DFT results

Task: estimate the DFT-PBE result for scheelite-type LuVO4 (I41/a).
Answer: unit-cell edge length a 5.023 angstrom and c 11.14 angstrom

Task: estimate the MS2 result for neutral Sb on the Nb site (Sb_Nb) in niobium iron antimonide (F4̄3m) (24-site supercell, all Δμ = 0 relative to the elemental phases).
Answer: E_f 1.35 eV

Q: What does DFT-PBE give for a substitutional As impurity at the S site (As_S) (site 2 of 3) in Cd₆S₅Se (P3̄m1) (1 of 15 replaced) (remark: doubtful: it includes the strain energy of another functional's geometry)?
A: The substitutional energy is 1.88 eV.

Q: What does DFT-PBEsol give for a substitutional In impurity at the Si site (In_Si) in Ge₃Si₃N₈ (P6̄) (1 of 6 replaced) (remark: doubtful)?
A: The net magnetic moment of the simulation cell (spin only) is 0.296 μ_B and the largest local magnetic moment (spin contribution) is 0.092 μ_B.

Q: What does PBE+D3(BJ) give for neutral Se on the S site (Se_S) (next to 3 Ta) in TaMoS₂Se₂ (P3m1) (24-site supercell, all Δμ = 0 relative to the elemental phases)?
A: The E_f is 0.63 eV.

Q: What does DFT-PBEsol give for the (110) surface of Ni2CuZn (Fm-3m) (4.0 Å film) (remark: doubtful)?
A: The DOS near EF (about ±0.2 eV) is 0.961 states/eV per atom.

Q: What does DFT-PBEsol give for a (110) slab of MgAg₂Al (Fm3̄m) (6.9 Å thick)?
A: The DOS near EF (about ±0.2 eV) is 0.355 states/eV per atom.

Task: estimate the DFT-PBE result for a (110) slab of CoAg₂Cu (P4mm) (3.8 Å thick).
Answer: net magnetization 0.43 μ_B/atom

Q: What does PBE+D3(BJ) give for an atomically thin sheet of YBi₂SbS₆ (Cm) (1-layer slab)?
A: The nearest-neighbor distance averaged over all atoms is 2.671 angstrom, the thickness between the outermost atoms is 6.433 angstrom, the unit-cell edge length a is 3.945 angstrom and the b-axis lattice constant is 6.939 angstrom.

Q: What does LAK give for Zr₂N (P4₂/mnm)?
A: The DOS near EF (about ±0.4 eV) is 0.423 states/eV per atom.

Task: estimate the PET-MAD-S 1.6 (machine-learned potential) result for In₃Ga₂AlP₆ (P3m1).
Answer: bulk modulus B0 71 GPa

Task: estimate the DFT-PBEsol result for a substitutional Sn impurity at the Al site (Sn_Al) (6-fold site) in Al₂SiO₅ (Pnnm) (1 of 8 replaced) (remark: doubtful).
Answer: net magnetic moment of the simulation cell (spin only) 0.497 μ_B and largest local magnetic moment (spin contribution) 0.184 μ_B

Q: What does WC give for a substitutional Au impurity at the Cu site (Au_Cu) (next to 2 Co and 10 Cu) in CoCu₃ (Cmcm) (16.7% Au substitution)?
A: The DOS near EF (about ±0.4 eV) is 0.725 states/eV per atom, the spin polarization near the Fermi level is -57.43 %, the net magnetic moment of the simulation cell (spin only) is 3.25 μ_B and the largest local magnetic moment (spin contribution) is 1.649 μ_B.

Task: estimate the PBE+D3(BJ) result for NbMoWS₆ (P1).
Answer: mean atomic volume 17.4 Å³ per atom

Task: estimate the rev-vdW-DF2 result for a substitutional vanadium impurity at the Nb site in TaNbC₂ (R3̄m) (1 of 7 replaced).
Answer: DOS near EF (about ±0.4 eV) 0.340 states/eV per atom

Q: What does MACE-MPA-0+D3(BJ) (machine-learned potential) give for In3As2P (Cmc21)?
A: The formation enthalpy is -0.19 eV atom⁻¹.